Simulation summary

Compound  Case  Functional  Remark  Result
bare RuAl(110)  C atom (bonded to 3 H and N, and to Ru of the surface; one of 4 alike) of intact adsorbed Ta(NMe2)5, coverage 1.00 per nm²  RPBE ΔSCF on r2SCAN+rVV10 geometries  not checked against measurements; at best metastable, as a reacted form is lower  core-level C 1s binding-energy shift (relative to C bonded to 3 H and N in gaseous Ta(NMe2)5, after adding the adsorbate-free surface's work function) -0.96 eV
SiO2 on (1-100)-oriented SiC (4H polytype)  C atom (bonded to 4 Si at 1.84 to 1.92 Å; 3.1 Å from the defect's centre; 1.9 Å into the 4H-SiC from the interface) at a C vacancy (charge +2; 3.7 Å into the 4H-SiC from the interface) in a stack  r2SCAN ΔSCF on HSE06 geometries  atoms' shifts narrowly missed their lab check; one small model of the interface  core-level C 1s binding-energy shift (relative to the same atom without the defect) 1.09 eV
clean (0001) surface of cobalt  C atom (bonded to 3 H and S) of intact adsorbed MeSO3H, θ = 1.19 nm⁻²  RPBE ΔSCF on r2SCAN+rVV10 geometries  not checked against measurements; at best metastable, as a reacted form is lower  core-level C 1s binding-energy shift (relative to C bonded to 3 H and S in gaseous MeSO3H, after adding the adsorbate-free surface's work function) -1.61 eV
Ir(111)-(2×2) with 0.25 ML of O in fcc sites  C atom (bonded to H and C, and to 2 Ir of the surface) of intact adsorbed C2H2, θ = 0.98 nm⁻²  r2SCAN ΔSCF on r2SCAN+rVV10 geometries  not checked against measurements; a bond of the surface opens  core-level C 1s binding-energy shift (relative to C bonded to H and C in gaseous C2H2, after adding the adsorbate-free surface's work function) -2.29 eV; initial-state part of the C 1s shift (relative to C bonded to H and C in gaseous C2H2, after adding the adsorbate-free surface's work function) 1.91 eV; final-state (screening) part of the C 1s shift (relative to C bonded to H and C in gaseous C2H2, after adding the adsorbate-free surface's work function) -4.20 eV
bare a-InGaZnO4  C atom (bonded to 3 H and N; one of 8 alike) of intact adsorbed Zr(NMe2)4, θ = 0.86 nm⁻²  r2SCAN ΔSCF on r2SCAN+rVV10 geometries  not checked against measurements; one small patch, and a learned potential made the glass; partly dissociated, with a bond stretched by over 18%  core-level C 1s binding-energy shift (relative to C bonded to 3 H and N in gaseous Zr(NMe2)4, a mean over 8 such atoms) 0.38 eV; initial-state part of the C 1s shift (relative to C bonded to 3 H and N in gaseous Zr(NMe2)4, a mean over 8 such atoms) 1.49 eV; final-state (screening) part of the C 1s shift (relative to C bonded to 3 H and N in gaseous Zr(NMe2)4, a mean over 8 such atoms) -1.11 eV
F-terminated amorphous Al2O3 (7.2 F nm⁻²)  C atom (bonded to 2 H, C and Ga; one of 2 alike) of intact adsorbed GaEt3, θ = 0.90 nm⁻²  HSE06 ΔSCF on r2SCAN+rVV10 geometries  not checked against measurements; one small patch, and a learned potential made the glass; the surface is metastable, as it has a lower form; a bond of the surface opens  core-level C 1s binding-energy shift (relative to C bonded to 2 H, C and Ga in gaseous GaEt3) 0.41 eV
clean monoclinic HfO2(001) surface  C atom (bonded to H, 2 C and Ru, and to Hf of the surface; one of 2 alike) of intact adsorbed RuCp2, θ = 0.95 nm⁻²  PBEsol ΔSCF on r2SCAN+rVV10 geometries  not checked against measurements; the surface is metastable, as it has a lower form; a bond of the surface opens  core-level C 1s binding-energy shift (relative to C bonded to H, 2 C and Ru in gaseous RuCp2) 0.58 eV
bare diamond(100), with symmetric dimers (2×1)  C atom (in C2H5S; bonded to 3 H and C) of reacted EtSH (split into C2H5S (on C) and H (on C)), coverage 0.99 per nm²  PBEsol ΔSCF on r2SCAN+rVV10 geometries  not checked against measurements; other products may be lower  core-level C 1s binding-energy shift (relative to C bonded to 3 H and C in gaseous EtSH) -0.58 eV
clean (0001) surface of ruthenium  C atom (bonded to H and 2 C) of intact adsorbed Pt(MeCp)Me3, θ = 0.99 nm⁻²  PBEsol ΔSCF on r2SCAN+rVV10 geometries  not checked against measurements; partly dissociated, with a bond stretched by over 18%; at best metastable, as a reacted form is lower  core-level C 1s binding-energy shift (relative to C bonded to H, 2 C and Pt in gaseous Pt(MeCp)Me3, 1.43, 1.43 and 2.33 Å from its heavy neighbours, after adding the adsorbate-free surface's work function) -1.28 eV
clean (110) surface of tungsten  C atom (bonded to H, 2 C and Ru, and to W of the surface; one of 2 alike) of intact adsorbed RuCp2, θ = 0.88 nm⁻²  PBEsol ΔSCF on r2SCAN+rVV10 geometries  not checked against measurements; partly dissociated, with a bond stretched by over 18%  core-level C 1s binding-energy shift (relative to C bonded to H, 2 C and Ru in gaseous RuCp2, after adding the adsorbate-free surface's work function) -0.82 eV
α-cristobalite SiO2(101) surface with 4.9 single silanol groups per nm²  C atom (in C6H18HfMgN3O; bonded to 3 H and N; one of 6 alike) of the adsorbed product of the step Mg-O-H* + Hf(NMe2)4 → Mg-O-Hf(NMe2)3* + HNMe2 (earlier: MgCp2 binds at O-H and loses Cp as CpH, then H2O replaces the grafted group's Cp with OH, releasing CpH), θ = 0.61 nm⁻²  HSE06 ΔSCF on r2SCAN+rVV10 geometries  not checked against measurements; the product may have lower forms  core-level C 1s binding-energy shift (relative to C bonded to 3 H and N in gaseous Hf(NMe2)4, a mean over 8 such atoms) 0.54 eV
clean AlN(10-10)  C atom (in C8H24N4Ta; bonded to 3 H and N; C-N 1.48 Å; one of 6 alike) of reacted Ta(NMe2)5 (split into C8H24N4Ta (on Al and N) and C2H6N (on Al)), θ = 0.59 nm⁻²  r2SCAN ΔSCF on r2SCAN+rVV10 geometries  not checked against measurements; other products may be lower  core-level C 1s binding-energy shift (relative to C bonded to 3 H and N in gaseous Ta(NMe2)5) 0.54 eV; initial-state part of the C 1s shift (relative to C bonded to 3 H and N in gaseous Ta(NMe2)5) 1.64 eV; final-state (screening) part of the C 1s shift (relative to C bonded to 3 H and N in gaseous Ta(NMe2)5) -1.10 eV
(0001) surface of β-Si3N4 with 6.0 F/nm² and 6.0 NH/nm²  C atom (bonded to 2 H, C and Al; one of 3 alike) of intact adsorbed AlEt3, θ = 0.67 nm⁻²  r2SCAN ΔSCF on r2SCAN+rVV10 geometries  not checked against measurements; at best metastable, as a reacted form is lower  core-level C 1s binding-energy shift (relative to C bonded to 2 H, C and Al in gaseous AlEt3) -1.16 eV; initial-state part of the C 1s shift (relative to C bonded to 2 H, C and Al in gaseous AlEt3) -0.37 eV; final-state (screening) part of the C 1s shift (relative to C bonded to 2 H, C and Al in gaseous AlEt3) -0.79 eV
clean anatase TiO2(101) surface  C atom (bonded to H and 2 C; one of 3 alike) of intact adsorbed pyridine, θ = 0.86 nm⁻²  PBEsol ΔSCF on r2SCAN+rVV10 geometries  not checked against measurements  core-level C 1s binding-energy shift (relative to C bonded to H and 2 C in gaseous pyridine, a mean over 3 such atoms) 0.01 eV
clean (0001) surface of titanium  C atom (in C3H7Si; bonded to 3 H and Si) of reacted SiMe3Cl (split into C3H7Si (on Ti), 2 × H (on Ti) and Cl (on Ti)), θ = 0.84 nm⁻²  PBEsol ΔSCF on r2SCAN+rVV10 geometries  not checked against measurements; other products may be lower  core-level C 1s binding-energy shift (relative to C bonded to 3 H and Si in gaseous SiMe3Cl, after adding the adsorbate-free surface's work function) -1.26 eV
bare (110) surface of rutile SnO2  C atom (in C9H17HfN2; bonded to 3 H and N; C-N 1.45 Å; one of 3 alike) of reacted HfCp(NMe2)3 (split into C9H17HfN2 (on O) and C2H6N (on Sn)), θ = 0.78 nm⁻²  HSE06 ΔSCF on r2SCAN+rVV10 geometries  not checked against measurements; other products may be lower  core-level C 1s binding-energy shift (relative to C bonded to 3 H and N in gaseous HfCp(NMe2)3) 0.87 eV
Si0.5Ge0.5(100), with OH on each dimer's Si and H on its Ge, on alternate sides of the row  C atom (in C2H6In; bonded to 3 H and In; one of 2 alike) of the adsorbed product of the step O-H* + InMe3 → O-InMe2* + CH4, coverage 0.82 per nm²  r2SCAN ΔSCF on r2SCAN+rVV10 geometries  not checked against measurements; one random arrangement of the alloy; the product may have lower forms  core-level C 1s binding-energy shift (relative to C bonded to 3 H and In in gaseous InMe3) -0.82 eV; initial-state part of the C 1s shift (relative to C bonded to 3 H and In in gaseous InMe3) 0.56 eV; final-state (screening) part of the C 1s shift (relative to C bonded to 3 H and In in gaseous InMe3) -1.38 eV
clean MgO(100)  C atom (in C5H7O2; bonded to 3 H and C; one of 2 alike) of reacted acetylacetone (enol) (split into C5H7O2 (on Mg) and H (on O)), θ = 0.71 nm⁻²  HSE06 ΔSCF on r2SCAN+rVV10 geometries  not checked against measurements; other products may be lower  core-level C 1s binding-energy shift (relative to C bonded to 3 H and C in gaseous Hacac, a mean over 2 such atoms) -1.53 eV
hydroxylated (111) surface of bixbyite-type In2O3 with a bridging OH coverage of 3.4 nm⁻²  C atom (in C3H9Si; bonded to 3 H and Si; one of 3 alike) of reacted SiMe3Cl (split into C3H9Si (on O) and Cl (on In)), θ = 0.56 nm⁻²  r2SCAN ΔSCF on r2SCAN+rVV10 geometries  not checked against measurements; other products may be lower  core-level C 1s binding-energy shift (relative to C bonded to 3 H and Si in gaseous SiMe3Cl) -2.27 eV; initial-state part of the C 1s shift (relative to C bonded to 3 H and Si in gaseous SiMe3Cl) -1.27 eV; final-state (screening) part of the C 1s shift (relative to C bonded to 3 H and Si in gaseous SiMe3Cl) -1.00 eV
bare TiN(100)  C atom (bonded to 3 H and Al) of intact adsorbed AlMeCl2, coverage 0.86 per nm²  RPBE ΔSCF on r2SCAN+rVV10 geometries  not checked against measurements  core-level C 1s binding-energy shift (relative to C bonded to 3 H and Al in gaseous AlMeCl2, after adding the adsorbate-free surface's work function) -3.19 eV
pristine C54 TiSi2(001)  C atom (in C3H8N; bonded to 3 H and N) of reacted Ti(NEtMe)4 (split into C9H24N3Ti (on Si and Ti) and C3H8N (on Ti)), θ = 0.64 nm⁻²  r2SCAN ΔSCF on r2SCAN+rVV10 geometries  not checked against measurements; the thin slab distorts; the surface is metastable, as it has a lower form; other products may be lower  core-level C 1s binding-energy shift (relative to C bonded to 3 H and N in gaseous Ti(NEtMe)4, a mean over 4 such atoms, after adding the adsorbate-free surface's work function) -1.71 eV; initial-state part of the C 1s shift (relative to C bonded to 3 H and N in gaseous Ti(NEtMe)4, a mean over 4 such atoms, after adding the adsorbate-free surface's work function) 0.31 eV; final-state (screening) part of the C 1s shift (relative to C bonded to 3 H and N in gaseous Ti(NEtMe)4, a mean over 4 such atoms, after adding the adsorbate-free surface's work function) -2.02 eV
hydroxylated monoclinic ZrO2 (-111) facet with 4.5 μ-OH groups per nm²  C atom (bonded to H, 2 C and Ru; one of 5 alike) of intact adsorbed RuCpEt(CO)2, θ = 0.75 nm⁻²  HSE06 ΔSCF on r2SCAN+rVV10 geometries  not checked against measurements  core-level C 1s binding-energy shift (relative to C bonded to H, 2 C and Ru in gaseous RuCpEt(CO)2) -0.41 eV
a-Ta2O5 functionalized with OH at 4.7 groups/nm²  C atom (in C12H29N3Ta; bonded to N and 3 C) of the adsorbed product of the step O-H* + Ta(NtBu)(NEt2)3 → O-Ta(NtBu)(NEt2)2* + HNEt2, θ = 0.79 nm⁻²  r2SCAN ΔSCF on r2SCAN+rVV10 geometries  not checked against measurements; one small patch, and a learned potential made the glass; the surface is metastable, as it has a lower form; the product may have lower forms  core-level C 1s binding-energy shift (relative to C bonded to N and 3 C in gaseous Ta(NtBu)(NEt2)3) -0.96 eV; initial-state part of the C 1s shift (relative to C bonded to N and 3 C in gaseous Ta(NtBu)(NEt2)3) -0.12 eV; final-state (screening) part of the C 1s shift (relative to C bonded to N and 3 C in gaseous Ta(NtBu)(NEt2)3) -0.84 eV
clean hexagonal La2O3(0001)  C atom (in C6H18HfN3; bonded to 3 H and N; one of 6 alike) of the adsorbed product of the step Hf(NMe2)4 → Hf(NMe2)3* + NMe2*, θ = 0.83 nm⁻²  PBEsol ΔSCF on r2SCAN+rVV10 geometries  not checked against measurements; the product may have lower forms; a little less sure, as it converged slowly  core-level C 1s binding-energy shift (relative to C bonded to 3 H and N in gaseous Hf(NMe2)4, a mean over 8 such atoms) -1.31 eV